DFT results

amorphous SiO2 with 4.1 OH per nm², reaction O-H* + HfCp(NMe2)3 → O-Hf(C5H5)(NMe2)2* + HNMe2 (HfCp(NMe2)3 = (cyclopentadienyl)tris(dimethylamido)hafnium) at a full inhibitor layer of methanesulfonic acid (bound by MeSO3H + OH* → CH3SO3* + H2O; 3.4 per nm²), less one molecule per cell,, 1.45 nm² cell by rev-vdW-DF2//r2SCAN+rVV10 (remark: not checked against measurements; an unconfirmed saddle; one patch of a glass that a learned potential made; the slab has a lower form) → transition-state energy relative to the separated reactants -0.14 eV, energy barrier with respect to the adsorbed state 0.55 eV, ETS(inhibited) − ETS(uninhibited), each at its best site 1.32 eV